Crystal & Case & Method & Remark & Principal ²⁷Al hyperfine value (smallest in size) [MHz] & Principal ²⁷Al hyperfine value (middle in size) [MHz] & Principal ²⁷Al hyperfine value (largest in size) [MHz] \\
\hline
corundum (aluminum(III) oxide) & Ta in an interstitial position, charge +1, spin 1, about S6 symmetry, nucleus: Al with 6 O at 1.79 to 2.23 Å, 2.3 Å from the atom with the most spin, mean of 2 alike & hybrid DFT (HSE06) & the isotropic part lacks core polarization & -26.8 & -27.7 & -27.7 \\
aluminium nitride & substitutional Mg on the Al site adjacent to substitutional C on the N site, charge +1, spin 1/2, about C1 symmetry, nucleus: Al with 4 N at 1.87 to 1.96 Å, 2.91 Å from the atom with the most spin & hybrid DFT (HSE06) & this charge is never the stable one; the isotropic part lacks core polarization & 34.3 & 35.1 & 46.1 \\